ordered Sr0.5Ca0.5SnO3 (Fm-3m) | DFT-PBEsol | VRH shear modulus G: 91.77 GPa | modulus of elasticity (Hill average): 231.2 GPa | single-crystal elastic constant C11: 316.2 GPa | single-crystal elastic constant C12: 82.20 GPa | single-crystal elastic constant C44: 77.96 GPa
ordered NaLiS0.5Se0.5 (R3m) | DFT-PBE | VRH shear modulus G: 11.51 GPa | modulus of elasticity (Hill average): 30.71 GPa | single-crystal elastic constant C11: 44.48 GPa | single-crystal elastic constant C12: 22.93 GPa | single-crystal elastic constant C13: 24.52 GPa
diamond cubic Si (Fd-3m) | DFT-PBE | VRH shear modulus G: 62.66 GPa | modulus of elasticity (Hill average): 152.0 GPa | energy relative to the lonsdaleite phase: -11.30 meV per atom | Poisson's ratio (Voigt–Reuss–Hill average): 0.213 | Vickers hardness HV from an empirical formula: 9.462 GPa [measured: shear modulus = 67 GPa (diamond, 298 K, in the (111) plane), Young's modulus = 160 GPa (298 K), Poisson's ratio = 0.23 (substrate), Knoop hardness = 1150 kgf/mm² (cubic, 298 K)]
Hg1 S1 (F-43m), on the lattice of HgSe | DFT-PBEsol | VRH shear modulus G: 18.28 GPa | modulus of elasticity (Hill average): 45.24 GPa | single-crystal elastic constant C11: 43.71 GPa | single-crystal elastic constant C12: 21.26 GPa | single-crystal elastic constant C44: 25.34 GPa | Poisson's ratio (Voigt–Reuss–Hill average): 0.238 [measured: unstrained Hg1 S1 (cubic, F-43m): C12 = 62.2 GPa; unstrained Hg1 S1 (β, F-43m): C11 = 81.3 GPa (300 K), C44 = 26.4 GPa (300 K)]